DFT results

compound  symmetry  experimental value  method  result
CuCrAsI  R3m  -  PBE  D_calc 5.760 g/cm^3; average distance from each atom to its closest neighbor 2.453 angstrom; unit cell dimension a 3.910 angstrom; cell length c 20.73 angstrom; average I-site bond length (6 nearest neighbors) 2.868 angstrom
indium metal (In)  Im-3m, #229  In (A6, I4/mmm): density 7.31 g/cm³ (298 K)  r²SCAN  D_calc 7.156 g/cm^3; average distance from each atom to its closest neighbor 3.259 angstrom; unit cell dimension a 3.763 angstrom; average In-site bond length (8 nearest neighbors) 3.259 angstrom
GaSb3Se3Te3  Cm  -  PBE+D3(BJ)  D_calc 5.884 g/cm^3; average distance from each atom to its closest neighbor 2.658 angstrom; unit cell dimension a 14.77 angstrom; b 4.041 angstrom; cell length c 9.994 angstrom; β angle of the conventional unit cell 93.78 degrees
lanthanum orthoniobate (LaNbO4)  P-4m2, #115  LaNbO4 (monoclinic, C2/c): density 5.906 g/cm³ (powder, X-ray density, XRD unit cell)  PBEsol  D_calc 6.644 g/cm^3; average distance from each atom to its closest neighbor 2.150 angstrom; unit cell dimension a 3.605 angstrom; cell length c 5.690 angstrom; average La-site bond length (4 nearest neighbors) 2.277 angstrom